[DFT-r2SCAN] Sr3Rh4Al12 [P63/mmc]: Sr 4d partial density of states at the Fermi level per eV per Sr atom = 0.35, Rh 4d partial density of states at the Fermi level per eV per Rh atom = 0.21, Al 3p partial density of states at the Fermi level per eV per Al atom = 0.22